compound, symmetry, case, functional, remark, result
RuCoCuAl, "P4mm, no. 99", -, HSE06, doubtful: it includes the strain energy of another functional's geometry, formation energy -0.1 eV/atom
Cs6H2ClF3, Cm, -, WC, doubtful: it includes the strain energy of another functional's geometry, formation energy -1.7 eV/atom
Zr3Ni4Ge4, "Immm, no. 71", -1.2% biaxial strain in the (001) plane, PBEsol, -, "density of states within about 0.4 eV of the Fermi level 0.440 states/eV per atom; energy relative to the unstrained cell 4.983 meV/atom; mean in-plane stress, positive in tension -4.332 GPa"
Ca8CuNi3, "Pm, no. 6", -, r²SCAN, -, formation energy -0.1 eV/atom
Sc2PtPdGa2, "P-6m2, no. 187", on the lattice of Ti2PtPdGa2, PBEsol, -, computed band gap 0.0 eV
rock-salt CdTe, Fm-3m, +0.75% biaxial strain in the (111) plane, optB88-vdW, -, density of states within about 0.2 eV of the Fermi level 0.508 states/eV per atom; mean Fermi velocity 5.510 10⁵ m/s
Cs2Sc2As2O, "I4/mmm, no. 139", -, r2SCAN+rVV10, -, formation energy -1.7 eV/atom
Mg2Pt9Ru, P4/mmm, -, r²SCAN, -, elastic constant C33 320.5 GPa; elastic constant C44 110.8 GPa; Poisson's ratio (Hill average) 0.320; longitudinal speed of sound in a polycrystal 4.495 km/s; transverse speed of sound in a polycrystal 2.312 km/s; elastic Debye temperature 312.2 K
Ti5CrMn6, "Immm, no. 71", +1.5% uniaxial strain along [010], PBEsol, -, volume 12 Å³/atom
Mn2AgAl3, "P4/mmm, no. 123", -3% uniaxial strain along [001], PET-OMat-S (machine-learned potential), -, "energy relative to the unstrained cell 3.374 meV/atom; uniaxial stress, positive in tension -1.797 GPa"
SrBaHfVO6, F-43m, -, r²SCAN, -, volume 13 Å³/atom
NbWAl10, P312, -, PBEsol, -, lowest optical phonon at the zone centre (negative if imaginary) 124.1 cm⁻¹
CdPbSeTe, "P4/nmm, no. 129", at 1 GPa, r²SCAN, -, computed band gap 0.3 eV
FeNi3Ag, Cmcm, -, HSE06, -, computed band gap 0.0 eV
CsRb3P2Br10, Pmm2, at 1 GPa, HSE06, -, lattice constant a 7.715 Å; lattice constant b 7.752 Å; lattice constant c 9.327 Å; density 3.722 g/cm³; mean distance to the nearest neighbour 2.740 Å; shortest distance from Rb to its first shell of neighbours 3.550 Å
AgIrCu2Al2, "Fmm2, no. 42", -, r²SCAN, -, formation energy 0.0 eV/atom